Simulation summary

Calculations on vacancy-mediated migration of ruthenium in Ni2Al3 in P-3m1 (substituting for Al, as a complex with a vacant Al site) with PBEsol on r2SCAN geometries yield a local magnetic moment on Ru in the transition state of 0 Bohr magnetons.